crystal & space group & system & functional & cubic-to-harmonic force ratio in percent at classical thermal displacements & four-phonon percentage of the total scattering rate of heat-carrying phonons & percentage of lattice thermal conductivity from wave-like tunnelling \\
\hline
La3AgSiS7 & P63 & at 600 K & r²SCAN & 24 & 13 & 22 \\
Ba4PdTi2O10 & Cmce & T = 300 K & r²SCAN & 16 & 14 & 23 \\
TiVO3 & R3c & at 600 K & r2SCAN+U & 24 & 7 & 9 \\
La4MnSi3O13 & P63 & T = 600 K & r2SCAN+U & 20 & 14 & 52 \\
delta-strontium metasilicate & - & T = 600 K & r²SCAN & 20 & 12 & 32 \\
CuAs2O6 & C2/m & T = 300 K & r²SCAN & 11 & 11 & 2 \\
Ni3O4 & Cmmm & T = 300 K & r2SCAN+U & 13 & 3 & 1 \\
CoMnSeO6 & C2/c & at 300 K & r2SCAN+U & 12 & 3 & 2 \\
W3MoSe2S6 & P3m1 & at 300 K & r2SCAN+rVV10 & 12 & 3 & 0.00 \\
In3AsSe3 & Cm & at 600 K & r2SCAN+rVV10 & 27 & 45 & 12 \\
Ag2InGaO4 & P-3m1 & at 600 K & r²SCAN & 26 & 20 & 7 \\
Ag2CdGeTe3Se & Cm & at 300 K & r2SCAN+rVV10 & 24 & 28 & 19 \\
AlSnSbO6 & P-31c & T = 300 K & r²SCAN & 12 & 2 & 2 \\
BaInGeF & P4/nmm & T = 300 K & r2SCAN+rVV10 & 22 & 7 & 3 \\
CoU2O6 & P321 & at 300 K & r2SCAN+U & 15 & 3 & 12 \\
D1a WNi4 & - & T = 600 K & r²SCAN & 20 & 10 & 4 \\